DFT results

## gaseous TiOI, name: iodooxotitanium
ωB97M-V//ωB97X-D3(BJ) results
proportion of Ti 4s character in the extra electron's orbital in the optimised anion structure: 58 %
proportion of Ti 3d character in the extra electron's orbital in the optimised anion structure: 19 %
proportion of the additional electron's orbital in the relaxed negative ion not described by the free atoms' occupied shells: 16 %
root-mean-square orbital radius r_rms of the excess electron (relaxed anion): 2.1 Å

## gaseous TiMe2, name: dimethyltitanium
ωB97M-V//ωB97X-D3(BJ) results
remark: spin-contaminated
proportion of Ti 4s character in the extra electron's orbital in the optimised anion structure: 49 %
proportion of Ti 3d character in the extra electron's orbital in the optimised anion structure: 20 %
proportion of the additional electron's orbital in the relaxed negative ion not described by the free atoms' occupied shells: 26 %
root-mean-square orbital radius r_rms of the excess electron (relaxed anion): 2.9 Å

## gaseous TiOBr, name: bromooxotitanium
ωB97M-V//ωB97X-D3(BJ) results
proportion of Ti 4s character in the extra electron's orbital in the optimised anion structure: 59 %
proportion of Ti 3d character in the extra electron's orbital in the optimised anion structure: 18 %
proportion of the additional electron's orbital in the relaxed negative ion not described by the free atoms' occupied shells: 17 %
root-mean-square orbital radius r_rms of the excess electron (relaxed anion): 2.1 Å